At the PBEsol level, Li7TaO6 in R3 (remark: without LO-TO splitting) shows a highest optical phonon frequency at Γ of 741 1/cm.

At the DD-PBE0 level, PtS2Cl6 in P-1 (at 4 GPa) shows a computed E_g (direct) of 3.204 eV.

At the PBEsol+D3(BJ) level, GaAl2P3 in I-4m2, No. 119 (+2% (001) biaxial strain) shows a strain energy of 6.238 meV/atom and a mean in-plane stress (negative in compression) of 2.448 GPa.

According to BEEF-vdW, ZrCo2Sn in I4/mmm, No. 139 has a magnetic moment per atom of 0.5 μ_B/atom. As measured, ZrCo2Sn (L2_1, Fm-3m) has a saturation moment per atom of 0.378 μB.

According to PBEsol, Ag4Ni in C2/m, No. 12 (remark: doubtful) has a spin polarization near the Fermi level of -6.66 % and a maximum site-projected spin moment of 0.076 μB.

At the r2SCAN level, Mg2Cd3O5 in I4/mmm (remark: without LO-TO splitting) shows a highest optical phonon frequency at Γ of 609 1/cm.

According to vdW-DF3-opt1, CaICl in C2/m, No. 12 has a formation energy referenced to the R-3m phases of CaI2 and CaCl2 of 9.145 meV/atom.

According to r2SCAN, Cu2GeS2Te in Imm2 (+1% uniaxial strain along [010]) has a lowest q = 0 optical phonon frequency ν_opt (minus sign if imaginary) of 66.46 1/cm.

At the r2SCAN level, SrPdH4 in Immm, No. 71 shows a heat of formation of -0.5 eV per atom.

According to PBEsol, NaInSe2 in I-42d (on the lattice of NaGaSe2) has a total (electronic + ionic) dielectric constant of 9.

According to PBEsol, AgAu5TaNbS8 in P-4m2, No. 115 (remark: doubtful) has a total (electronic + ionic) dielectric constant of 8.

At the HSE06 level, CsRbLi2S2 in P4mm, No. 99 shows a computed E_g (direct) of 3.731 eV, a harmonic mean of the directional hole effective masses of 1.089 m_e, a G_VRH of 13.77 GPa, a Young's modulus (Voigt–Reuss–Hill average) of 33.83 GPa, an elastic stiffness coefficient c11 of 47.64 GPa and an elastic stiffness coefficient c12 of 12.05 GPa.

At the r2SCAN level, Zr2CAs in R3m, No. 160 (in the Ti2CAs lattice) shows an intrinsic resistivity at 300 K of 28 micro-ohm cm.

According to PBEsol, Rh6CuNiAl4 in I4/mmm (-2.25% biaxial strain in the (100) plane) has a density of states within about 0.4 eV of the Fermi energy of 0.687 states/eV per atom, a spin polarization near the Fermi level of -24.36 %, a maximum site-projected spin moment of 0.864 μB, a strain energy of 18.26 meV/atom and a mean in-plane stress (negative in compression) of -10.56 GPa.

According to r2SCAN-L, HfNi2Si2 in I4/mmm has a cell volume per atom of 13 Å^3/atom.

At the r2SCAN level, Mg3SnO in Pm-3m, No. 221 (remark: without LO-TO splitting) shows a highest optical phonon frequency at Γ of 321 1/cm.